When TlGaCl2F4 (C2/m) is calculated with PBEsol, the K0 is 25 GPa.

When the Mn-Ir-Co compound MnIrCo4 (F-43m) is calculated with SevenNet-l3i5 (machine-learned potential), the K0 is 287 GPa.

We ran PET-OMat-S (machine-learned potential) on the silver thallium titanium sulfide Ag3TlTiS4 (P-43m) and found that its K0 is 35 GPa.

We ran r²SCAN on SnSi5C6 (C222) and found that its K0 is 209 GPa.

When Al2CdZnAs2O2 (P21) is calculated with PBEsol, the K0 is 80 GPa.

When BeZn2 (I4/mmm) is calculated with PET-OMat-S (machine-learned potential), the K0 is 84 GPa.

We ran PET-MAD-S 1.6 (machine-learned potential) on Cs2HgIBr3 (Immm) and found that its K0 is 12 GPa.

We ran MACE-MPA-0 (machine-learned potential) on HgCd2STe2 (Imm2) and found that its K0 is 37 GPa.

We ran PET-MAD-S 1.6 (machine-learned potential) on the lithium indium antimonide LiInSb (P-3m1) and found that its K0 is 36 GPa.

When SrAgAsO4 (Cmcm) is calculated with MACE-MPA-0+D3(BJ) (machine-learned potential), the K0 is 80 GPa.

When the cesium palladium sulfide Cs2PdS2 (Immm) is calculated with PBEsol, the K0 is 34 GPa.

When the cerium palladium antimonide CePdSb (P63/mmc) is calculated with PBEsol, the K0 is 85 GPa.

When Al2Sr2Si2P5N (P1) is calculated with PBEsol, the K0 is 78 GPa.

When ordered InP0.75Sb0.25 (R3m) is calculated with PBEsol, the K0 is 58 GPa.

We ran HSE06 on K3H2F (Immm) and found that its K0 is 19 GPa.

We ran PBEsol on the indium gallium aluminum arsenide In2Ga2AlAs5 (I-4m2) and found that its K0 is 64 GPa.

We ran PBEsol on the francium platinum hydride FrPtH2 (Cmcm) and found that its K0 is 20 GPa.

We ran PBEsol on the Rb-Li-Bi compound Rb2LiBi (Cmcm) and found that its K0 is 13 GPa.

When the magnesium mercury zinc oxide MgHg2ZnO4 (Cm) is calculated with MACE-MPA-0 (machine-learned potential), the K0 is 98 GPa.

When Ba3GeO5 (P-43m) is calculated with SevenNet-l3i5 (machine-learned potential), the K0 is 71 GPa.

When SrNi3Si2 (P6/mmm) is calculated with PBEsol, the K0 is 129 GPa.

We ran PBEsol on Zn4SSeTe2 (P3m1) and found that its K0 is 58 GPa.

When Al2Ge2O7 (C2/m) is calculated with SevenNet-0 (machine-learned potential), the K0 is 167 GPa.

We ran SevenNet-l3i5 (machine-learned potential) on TaW2Si2C5 (P3m1) and found that its K0 is 251 GPa.

We ran PBEsol on the Hf-Rh-Zn compound Hf2RhZn (P4/mmm) and found that its K0 is 154 GPa.

When ZnBeGe2N4 (I-4) is calculated with PBEsol, the K0 is 190 GPa.

When the magnesium silver tin sulfide MgAg2SnS4 (I-42m) is calculated with PET-OMAD-S (machine-learned potential), the K0 is 57 GPa.

We ran PBE0-1/3 on Rh3InSrBaO8 (R3m) and found that its K0 is 134 GPa.

When ordered Sc0.875In0.125N (Cmmm) is calculated with PET-OMat-S (machine-learned potential), the K0 is 189 GPa.

We ran PET-OMAD-S (machine-learned potential) on GaBN2 (P-4m2) and found that its K0 is 257 GPa.

We ran PBEsol on Nb4RuMo3 (P4/mmm) and found that its K0 is 238 GPa.

We ran MACE-MPA-0 (machine-learned potential) on the Ti-Cu-Zn-In compound TiCuZnIn (F-43m) and found that its K0 is 92 GPa.